We ran DD-r2SCAN on Au in an interstitial position in monoclinic hafnium oxide (spin magnetic moments of 0 and 1 μB in charge states +3 and +2, respectively) (remark: one charge is never the lowest (negative U); the host also self-traps holes; such values missed their lab check) and found that its E$_{em}$ for hole capture at q = +2 (vertical, if radiative) is 1.21 eV and its vertical photoionization energy for hole emission from charge state +3 is 3.99 eV.
When an isolated pair of neutral He and Cu atoms (lowest electronic state found, relative to the separate atoms) is calculated with scalar-relativistic Hartree-Fock (remark: not checked against measurements), the interaction energy at a separation of 0.25 Å is 772.4 eV, the interaction energy at a separation of 0.3 Å is 496.0 eV, the interaction energy at a separation of 0.35 Å is 331.6 eV, the interaction energy at a separation of 0.4 Å is 230.1 eV, the interaction energy at a separation of 0.45 Å is 165.2 eV and the interaction energy at a separation of 0.5 Å is 122.0 eV.
When the ligand dissociation step (cyclo[C(CH$_2$)CHCHCHCH])Rh(CHD)(ad) → cyclo[C(CH$_2$)CHCHCHCH](ad) + Rh(CHD)(ad) on the (211) facet of Rh (chd: 1,3-cyclohexadiene) is calculated with rev-vdW-DF2 (remark: this method puts whole depositions too far uphill; a bond is so stretched that an adsorbate may be little more than its pieces), the energy of reaction with all species adsorbed separately is -0.69 eV.
When a C atom (bonded to 3 H and Al, and to Co of the surface) of intact adsorbed AlMe3 on clean CoSi$_2$(111) surface with Si–Co–Si trilayer termination (0.91 nm⁻² coverage) is calculated with RPBE ΔSCF on r2SCAN+rVV10 geometries (remark: not checked against measurements; at best metastable, as a reacted form is lower), the C 1s core-electron binding energy shift (ΔCEBE) relative to C attached to 3 H and Al in an isolated Al(CH3)3 molecule, once the adsorbate-free surface's work function is added is -0.57 eV.
When an In atom (bonded to 5 O at 2.04 to 2.19 Å) in amorphous In-Ga-Zn-O (In:Ga:Zn = 4:2:3) (quenched sample no. 2, free of defects) is calculated with r2SCAN with semicore states (remark: such values missed their lab check, which had only other elements; a learned potential made the glass), the indium-115 quadrupolar coupling C_Q is 248 MHz.
We ran CCSD(T)//ωB97X-D3(BJ) on the reaction MoCl$_2$(CO)$_2$(g) → MoCl(CO)$_2$(g) + Cl(g) (remark: not checked against measurements; a ground state's spin is unsure) and found that its bond strength (BDE, 0 K) is 3.96 eV.
When GaN (wurtzite), Ca content 8.33% and Si content 8.33% of cation sites ((0001) film, +2% biaxial strain, one Ga$_{40}$Ca$_4$Si$_4$N$_{48}$ SQS, single-domain) is calculated with r²SCAN (remark: not checked against measurements), the second-order elastic constant C11 is 284 GPa, the second-order elastic constant C12 is 98 GPa, the second-order elastic constant C13 is 94 GPa, the second-order elastic constant C33 is 304 GPa and the second-order elastic constant C44 is 89 GPa.
We ran PBEsol on r2SCAN geometries on an interstitial metal atom, Mo, in a-SiN:H with hydrogen concentration of 20 at.% (ε$_F$ = E$_g$/2, referenced to the VBM) (remark: not checked against measurements; the glass is a bond-switching model; no lower charge was tried; this method may prefer other sites) and found that its equilibrium charge state is 0.00 e.
We ran a mean-field microkinetic model on rev-vdW-DF2 (worse than guessing on published processes) on thermal ALD of RuSi on Ru/Si-terminated CsCl-type RuSi(110) from Ru(acac)3, then SiH2I2 (doses: 10 Pa for 2 s then 100 Pa for 10 s, with 5 s purges, acac: acetylacetonate) (remark: this model missed its lab check; the model has no sink for the precursor's carbon, so any that stays limits growth; saturation is unsure, as dense layers rebuild the surface; no growth of RuSi, with solid SiO2 favoured; that may be false, as this functional puts deposition too far uphill) and found that its net GPC (Ru, 100 °C) is 0.00 atoms/nm², its net GPC (Si, 100 °C) is 0.00 atoms/nm², its net GPC (Ru, 200 °C) is 0.00 atoms/nm² and its net GPC (Si, 200 °C) is 0.00 atoms/nm².
When rutile TiO$_2$ with 2 Ti replaced by Al and 1 oxygen vacancy in a supercell of 8 formula units ((110) layer lattice-matched by strain to SnO$_2$, lowest in energy of the arrangements tried, space group P1, parent rutile cell axes with a ≤ b) is calculated with PBEsol on r2SCAN+rVV10 geometries (remark: not checked against measurements), the avg. O Born effective charge (BEC, aa component) is -2.33 e, the average Born effective charge of O along the b axis is -2.48 e and the Born effective charge along c averaged over all O ions is -2.70 e.
When the aqueous cleavage of the Ge-O bond of Ge(OH)F2-OGe(OH)3 (a cluster model of GeO2) by HF with H3O⁺ (3 further explicit waters, etchant at 1 mol/L, its parts already together, associative path) is calculated with ωB97M-V/SMD//B3LYP-D4 (remark: this method missed its lab check), the ΔE$_{elec}$ of the reactant complex vs. separated reactants is -50.7 kJ mol⁻¹, the ΔE$_{elec}$ of TS1 (Ge–F formation, H transfer) vs. separated reactants is -50.9 kJ mol⁻¹, the electronic energy of the first intermediate (adduct) relative to the separated reactants is -97.9 kJ mol⁻¹, the E$_{elec}$ of the Ge–O bond-forming transition state TS2 relative to the sum of the isolated reactant energies is -64.3 kJ mol⁻¹, the electronic energy of the addition intermediate Int2 relative to the separated-reactant asymptote is -98.7 kJ mol⁻¹ and the electronic energy of the third saddle point (H transfer) relative to the separated-reactant limit is -96.3 kJ mol⁻¹.
We ran one-shot HSE06 on r2SCAN+rVV10 orbitals and geometries on a free-standing (111) film of 5 cation layers cut from polar orthorhombic (Pca21) ZrO2 (polar axis c, with 1 NH3 taken up on each face per 46 Å² cell) (remark: not checked against measurements; sensitive to the arrangement of H) and found that its shift in bulk-based ionization potential from the bare-slab value (averaged over both surfaces) is -1.40 eV.
We ran r²SCAN on an O atom (bonded to 2 In and 1 Zn; 3.14 Å from the defect) at an O vacancy (charge 0; the missing O was bonded to 2 In and 1 Zn; nearest metals Zn at 1.7 Å, In at 1.9 Å, In at 2.1 Å, In at 3.3 Å and Zn at 3.5 Å) in amorphous In-Ga-Zn-O (In:Ga:Zn = 2:1:3) (remark: not checked against measurements; a learned potential made the glass; it may ionize in a larger cell; with the core hole its sign may differ) and found that its O 1s BE shift (initial state only) vs. mean O BE of the defect-free film is -0.22 eV and its initial-state ΔBE(O 1s) vs. the same atom without the defect is 0.13 eV.
We ran r2SCAN ΔSCF on r2SCAN+rVV10 geometries on a Cl atom (bonded to 2 Zn of the surface; one of 2 alike) of reacted BCl3 (split into BCl (on O) and 2 × Cl (on Zn)) on hydroxyl-terminated wurtzite ZnO(0001) with bridging OH at a surface density of 5.6 nm⁻² (0.92 nm⁻² coverage) (remark: not checked against measurements; the slab has an unscreened polarization field; other products may be lower) and found that its Cl 2p3/2 binding energy shift relative to Cl bonded to B in gas-phase BCl$_3$ is -5.41 eV, its initial-state Cl 2p3/2 chemical shift referenced to B-bonded Cl in the free BCl$_3$ molecule is -3.38 eV and its final-state component ΔE$_{final}$ of the Cl 2p3/2 shift from Cl bonded to B in BCl$_3$ gas is -2.03 eV.
We ran GGA-PBEsol on adsorbed Cu cluster of size n = 4 on Mo(110) (lowest-energy structure found, unreacted with the surface) (remark: the same calculation in r2SCAN+rVV10 missed its lab check) and found that its binding energy per atom relative to isolated adatoms (positive = bound) is 0.26 eV, its energy to remove one atom from the cluster as an isolated adatom is 0.45 eV, its E$_{form}$ per atom (vs. bulk metal) is 0.07 eV, its binding energy per atom relative to free atoms (positive = bound) is 4.00 eV and its fragmentation energy into adsorbed clusters of 2 and 2 atoms is 0.51 eV.
When the reaction Ir(cyclo[CCH2CH2CHCHCH2CH2CH])* → Ir* + cyclo[CCH2CH2CHCHCH2CH2CH]* on Ir(111) is calculated with rev-vdW-DF2 (remark: this method missed its lab check; the barrier may be too low, as DFT didn't follow the whole path; a much lower path may exist; DFT didn't follow the whole path), the barrier height from the adsorbed reactant to the transition state is 1.83 eV.
When La2Rh7 (space group R-3m) (r2SCAN structure) is calculated with LAK + Boltzmann transport with a constant relaxation time (remark: the same calculation in r2SCAN missed its lab check on Hall coefficients for a constant mean free path; so anisotropic that a polycrystal's value can lie far from the mean), the ordinary low-field Hall coefficient R$_H$ for B ∥ a at 295 K (negative for electrons) is -0.237 ×10⁻¹⁰ m³/C, the R$_H$ (ordinary, B → 0, B ∥ c, T = 295 K, negative if electron-like) is 1.63 ×10⁻¹⁰ m³/C and the ordinary R$_H$ at 295 K (low-field limit, directional average, negative if electron-like) is 0.384 ×10⁻¹⁰ m³/C.
We ran LAK on r2SCAN geometries on an O atom (bonded to 1 In, 1 Ga and 1 Zn; 3.11 Å from the defect) at interstitial H (charge -1; as H on metal; nearest metals In at 1.8 Å, In at 2.3 Å, Zn at 2.4 Å, Zn at 3.0 Å and Zn at 3.1 Å) in amorphous In-Ga-Zn-O (In:Ga:Zn = 2:1:1) (remark: such values missed their lab check; a learned potential made the glass; usually not the lowest form at this charge) and found that its C_Q (e²qQ/h) of ¹⁷O is 4.38 MHz.
When an Al monovacancy in scandium trialuminide (space group No. 221) is calculated with RPBE + dilute-defect thermodynamics (remark: the same calculation in r2SCAN missed its lab check on diffusion in compounds), the apparent defect formation energy at 300 °C, stoichiometric composition is 1.08 eV, the apparent activation energy of defect formation at 300 °C for a 0.2 at.% Al excess is 1.45 eV and the apparent activation energy of defect formation at 300 °C for a 0.2 at.% Sc excess is 0.70 eV.
When Heusler YPd$_2$Sn (r2SCAN lattice parameters and atomic positions) is calculated with r2SCAN with spin–orbit coupling (remark: the lattice has imaginary phonons at 295 K in one or more functionals), the average Fermi velocity is 5.94 ×10⁵ m/s.
When a Zr atom (bonded to 5 O at 2.04 to 2.48 Å; 2.5 Å from the defect's centre; 2.0 Å into the amorphous ZrO2 from the interface) at an O vacancy (charge 0; 3.1 Å into the amorphous ZrO2 from the interface) in a stack of a-ZrO$_2$/a-Al$_2$O$_3$ stack is calculated with HSE06 ΔSCF (remark: atoms' shifts narrowly missed their lab check; one small model of the interface; includes a wider rearrangement of the stack), the ΔE$_B$(Zr 3d) referenced to the average line position inside the a-ZrO$_2$ layer without the defect is -1.80 eV.
When a Cl atom (bonded to Ta; accepting an H bond from N; one of 4 alike) of intact adsorbed TaCl5 on Si$_3$N$_4$(0001) (β phase, NH$_2$: 6.0 nm⁻², NH: 6.0 nm⁻²) (0.67 nm⁻² coverage) is calculated with PBEsol ΔSCF on r2SCAN+rVV10 geometries (remark: not checked against measurements; a bond of the surface opens), the Cl 2p3/2 binding energy shift vs. Ta-bonded Cl in gaseous TaCl$_5$ (Cl–Ta bond length 2.27 Å) is -4.19 eV.
We ran r²SCAN on H interstitial at the perfect 1/3⟨11-20⟩(0001) screw dislocation in aluminum nitride (space group No. 186) (Burgers vector 1/3⟨11-20⟩, line along ⟨11-20⟩, core structure: shuffle set, in the middle of a six-membered ring, one defect per 12.4 Å of line) and found that its shortest interatomic distance to H at the core in charge state +1 is 1.02 Å, its net atomic charge of H at the dislocation core from Löwdin population analysis, charge state +1 is 0.27 e, its separation between the most favourable binding site and the centre of the dislocation core in charge state +1 is 1.7 Å and its Voronoi excess volume, before segregation, of its most favourable core site at charge +1 is 1.8 %.
We ran scalar-relativistic CCSD(T) on the He + Au system (two neutral atoms in free space) (lowest electronic state found, classical scattering, repulsive part of the potential, vs. center-of-mass energy) (remark: not checked against measurements) and found that its momentum-transport cross section for collisions at 100 eV is 1.73 Å², its momentum-transport cross section for collisions at 300 eV is 0.926 Å², its momentum-transport cross section for collisions at 1000 eV is 0.407 Å² and its momentum-transport cross section for collisions at 3000 eV is 0.163 Å².